r2SCAN+rVV10 gives K2Cd2Te2Se [C2/m, monoclinic] an electron density of states mass of 0.30 m_e, an effective density of conduction states at 300 K of 4.1e+18 per cm³, a distance to the next conduction band of 0.87 eV, a hole mass of 0.96 m_e, a hole density of states mass of 2.7 m_e and an effective density of valence states at 300 K of 1.1e+20 per cm³.
DFT (r2SCAN) predicts that CdScF5 [C2/c, monoclinic] has an electron density of states mass of 0.65 m_e, an effective density of conduction states at 300 K of 1.3e+19 per cm³, a distance to the next conduction band of 1.12 eV, a hole mass of 1.7 m_e, a hole density of states mass of 3.6 m_e and an effective density of valence states at 300 K of 1.7e+20 per cm³.
DFT (r2SCAN) predicts that Ca4Al6CrO16 [I-4, tetragonal] has an electron density of states mass of 9.2 m_e, an effective density of conduction states at 300 K of 7e+20 per cm³, a distance to the next conduction band of 0.06 eV, a hole mass of 11 m_e, a hole density of states mass of 11 m_e and an effective density of valence states at 300 K of 8.9e+20 per cm³.
r2SCAN+U gives Mg6MnVO8 [P4/mmm, tetragonal] an electron density of states mass of 0.37 m_e, an effective density of conduction states at 300 K of 5.5e+18 per cm³, a distance to the next conduction band of its spin of 1.16 eV, a hole mass of 4.7 m_e, a hole density of states mass of 7.4 m_e and an effective density of valence states at 300 K of 5.1e+20 per cm³.
r2SCAN+rVV10 gives Hg2SO4 [P2/c] an electron density of states mass of 0.44 m_e, an effective density of conduction states at 300 K of 7.3e+18 per cm³, a distance to the next conduction band of 1.25 eV, a hole mass of 0.55 m_e, a hole density of states mass of 0.61 m_e and an effective density of valence states at 300 K of 1.2e+19 per cm³.
DFT (r2SCAN) gives NaY(SeO3)2 [Pna2_1, orthorhombic] an electron density of states mass of 5.1 m_e, an effective density of conduction states at 300 K of 2.9e+20 per cm³, a distance to the next conduction band of 0.00 eV, a hole mass of 4.1 m_e, a hole density of states mass of 5.4 m_e and an effective density of valence states at 300 K of 3.2e+20 per cm³.
r2SCAN+rVV10 predicts that RbAgTe [Pmma, orthorhombic] has an electron density of states mass of 0.68 m_e, an effective density of conduction states at 300 K of 1.4e+19 per cm³, a distance to the next conduction band of 0.41 eV, a hole mass of 0.77 m_e, a hole density of states mass of 0.82 m_e and an effective density of valence states at 300 K of 1.9e+19 per cm³.
r2SCAN+rVV10 predicts that CsAgZrSe2S [P21/m] has an electron density of states mass of 1.3 m_e, an effective density of conduction states at 300 K of 3.7e+19 per cm³, a distance to the next conduction band of 0.13 eV, a hole mass of 0.82 m_e, a hole density of states mass of 1.3 m_e and an effective density of valence states at 300 K of 3.9e+19 per cm³.
r2SCAN+rVV10 gives Tl3YBi2S6 [C2/m, monoclinic] an electron density of states mass of 0.38 m_e, an effective density of conduction states at 300 K of 6e+18 per cm³, a distance to the next conduction band of 0.95 eV, a hole mass of 0.88 m_e, a hole density of states mass of 0.93 m_e and an effective density of valence states at 300 K of 2.3e+19 per cm³.
r2SCAN+U predicts that Sr3CaMn2O8 [P4mm] has an electron density of states mass of 1.4 m_e, an effective density of conduction states at 300 K of 4.1e+19 per cm³, a distance to the next conduction band of its spin of 0.01 eV, a hole mass of 2.1 m_e, a hole density of states mass of 3.8 m_e and an effective density of valence states at 300 K of 1.9e+20 per cm³.
DFT (r2SCAN) predicts that X2-Sc2SiO5 has an electron density of states mass of 6.4 m_e, an effective density of conduction states at 300 K of 4e+20 per cm³, a distance to the next conduction band of 0.10 eV, a hole mass of 4.9 m_e, a hole density of states mass of 10 m_e and an effective density of valence states at 300 K of 8.1e+20 per cm³.
DFT (r2SCAN) gives C-type InP3O9 [Cc] an electron density of states mass of 0.58 m_e, an effective density of conduction states at 300 K of 1.1e+19 per cm³, a distance to the next conduction band of 0.95 eV, a hole mass of 10 m_e, a hole density of states mass of 7.9 m_e and an effective density of valence states at 300 K of 5.5e+20 per cm³.
DFT (r2SCAN) predicts that PbAsF5 [P1, triclinic] has an electron density of states mass of 2.3 m_e, an effective density of conduction states at 300 K of 8.6e+19 per cm³, a distance to the next conduction band of 0.58 eV, a hole mass of 2.5 m_e, a hole density of states mass of 4.7 m_e and an effective density of valence states at 300 K of 2.5e+20 per cm³.
r2SCAN+rVV10 predicts that C16H12CdN10S2 [P-1, triclinic] has an electron density of states mass of 5.3 m_e, an effective density of conduction states at 300 K of 3.1e+20 per cm³, a distance to the next conduction band of 0.23 eV, a hole mass of 13 m_e, a hole density of states mass of 11 m_e and an effective density of valence states at 300 K of 9.2e+20 per cm³.
DFT (r2SCAN) predicts that Ba6Nd2Ti4O17 [P63/mmc] has an electron density of states mass of 3.9 m_e, an effective density of conduction states at 300 K of 1.9e+20 per cm³, a distance to the next conduction band of 0.00 eV, a hole mass of 2.6 m_e, a hole density of states mass of 2.7 m_e and an effective density of valence states at 300 K of 1.1e+20 per cm³.
r2SCAN+U gives SrLaFeSnO6 [Pc] an electron density of states mass of 29 m_e, an effective density of conduction states at 300 K of 3.9e+21 per cm³, a distance to the next conduction band of its spin of 0.00 eV, a hole mass of 2.8 m_e, a hole density of states mass of 3.6 m_e and an effective density of valence states at 300 K of 1.7e+20 per cm³.
r2SCAN+rVV10 predicts that Fr2VSeS2 [C2/m, monoclinic] has an electron density of states mass of 6.8 m_e, an effective density of conduction states at 300 K of 4.4e+20 per cm³, a distance to the next conduction band of 0.29 eV, a hole mass of 5.9 m_e, a hole density of states mass of 8.2 m_e and an effective density of valence states at 300 K of 5.9e+20 per cm³.
DFT (r2SCAN) predicts that NaAsO3NH3 [P6_3, hexagonal] has an electron density of states mass of 0.49 m_e, an effective density of conduction states at 300 K of 8.7e+18 per cm³, a distance to the next conduction band of 1.66 eV, a hole mass of 22 m_e, a hole density of states mass of 29 m_e and an effective density of valence states at 300 K of 4e+21 per cm³.
DFT (r2SCAN) predicts that defect chalcopyrite HgAl2Se4 has an electron density of states mass of 0.21 m_e, an effective density of conduction states at 300 K of 2.4e+18 per cm³, a distance to the next conduction band of 1.65 eV, a hole mass of 1.6 m_e, a hole density of states mass of 6.0 m_e and an effective density of valence states at 300 K of 3.7e+20 per cm³.
r2SCAN+rVV10 gives HfHTeCl [R3m, rhombohedral] an electron density of states mass of 2.6 m_e, an effective density of conduction states at 300 K of 1e+20 per cm³, a distance to the next conduction band of 0.45 eV, a hole mass of 0.93 m_e, a hole density of states mass of 3.1 m_e and an effective density of valence states at 300 K of 1.4e+20 per cm³.
r2SCAN+rVV10 gives Rb4Sm3BiS8 [R-3m, rhombohedral] an electron density of states mass of 1.1 m_e, an effective density of conduction states at 300 K of 2.8e+19 per cm³, a distance to the next conduction band of 0.00 eV, a hole mass of 1.6 m_e, a hole density of states mass of 6.6 m_e and an effective density of valence states at 300 K of 4.3e+20 per cm³.
DFT (r2SCAN) predicts that AgBC4N4 [P-43m, cubic] has an electron density of states mass of 12 m_e, an effective density of conduction states at 300 K of 9.9e+20 per cm³, a distance to the next conduction band of 0.00 eV, a hole mass of 10 m_e, a hole density of states mass of 26 m_e and an effective density of valence states at 300 K of 3.3e+21 per cm³.
DFT (r2SCAN) gives LiIr(SO4)2 [C2/m, monoclinic] an electron density of states mass of 4.6 m_e, an effective density of conduction states at 300 K of 2.5e+20 per cm³, a distance to the next conduction band of 0.68 eV, a hole mass of 3.8 m_e, a hole density of states mass of 14 m_e and an effective density of valence states at 300 K of 1.3e+21 per cm³.
r2SCAN+rVV10 predicts that P4O3S6 [P21/m] has an electron density of states mass of 3.1 m_e, an effective density of conduction states at 300 K of 1.4e+20 per cm³, a distance to the next conduction band of 0.02 eV, a hole mass of 3.0 m_e, a hole density of states mass of 3.3 m_e and an effective density of valence states at 300 K of 1.5e+20 per cm³.
r2SCAN+rVV10 gives LiBaPuTe3 [Cmcm, orthorhombic] an electron density of states mass of 18 m_e, an effective density of conduction states at 300 K of 1.9e+21 per cm³, a distance to the next conduction band of its spin of 0.00 eV, a hole mass of 0.85 m_e, a hole density of states mass of 0.91 m_e and an effective density of valence states at 300 K of 2.2e+19 per cm³.
r2SCAN+rVV10 gives K3TlIn2Br6 [C2/m, monoclinic] an electron density of states mass of 0.45 m_e, an effective density of conduction states at 300 K of 7.5e+18 per cm³, a distance to the next conduction band of 0.32 eV, a hole mass of 4.9 m_e, a hole density of states mass of 6.5 m_e and an effective density of valence states at 300 K of 4.2e+20 per cm³.
r2SCAN+U gives CdNiSnO4 [Imma, orthorhombic] an electron density of states mass of 0.26 m_e, an effective density of conduction states at 300 K of 3.3e+18 per cm³, a distance to the next conduction band of its spin of 2.29 eV, a hole mass of 2.3 m_e, a hole density of states mass of 5.7 m_e and an effective density of valence states at 300 K of 3.4e+20 per cm³.
DFT (r2SCAN) predicts that Cu2ZnO4 [I4_1/amd, tetragonal] has an electron density of states mass of 6.7 m_e, an effective density of conduction states at 300 K of 4.4e+20 per cm³, a distance to the next conduction band of 0.00 eV, a hole mass of 3.2 m_e, a hole density of states mass of 9.4 m_e and an effective density of valence states at 300 K of 7.2e+20 per cm³.
DFT (r2SCAN) predicts that LiCoN [Pnma, orthorhombic] has an electron density of states mass of 2.0 m_e, an effective density of conduction states at 300 K of 6.9e+19 per cm³, a distance to the next conduction band of its spin of 0.13 eV, a hole mass of 2.0 m_e, a hole density of states mass of 5.1 m_e and an effective density of valence states at 300 K of 2.9e+20 per cm³.
r2SCAN+rVV10 gives AgTe [Pnma, orthorhombic] an electron density of states mass of 0.28 m_e, an effective density of conduction states at 300 K of 3.7e+18 per cm³, a distance to the next conduction band of 0.40 eV, a hole mass of 1.1 m_e, a hole density of states mass of 2.1 m_e and an effective density of valence states at 300 K of 7.7e+19 per cm³.
r2SCAN+rVV10 gives Dy2GeAt2 [R-3m, rhombohedral] an electron density of states mass of 1.7 m_e, an effective density of conduction states at 300 K of 5.5e+19 per cm³, a distance to the next conduction band of 2.49 eV, a hole mass of 0.68 m_e, a hole density of states mass of 1.4 m_e and an effective density of valence states at 300 K of 4.1e+19 per cm³.
r2SCAN+rVV10 predicts that NaTlBa2Br6 [R3, rhombohedral] has an electron density of states mass of 1.8 m_e, an effective density of conduction states at 300 K of 6e+19 per cm³, a distance to the next conduction band of 0.57 eV, a hole mass of 8.7 m_e, a hole density of states mass of 8.8 m_e and an effective density of valence states at 300 K of 6.5e+20 per cm³.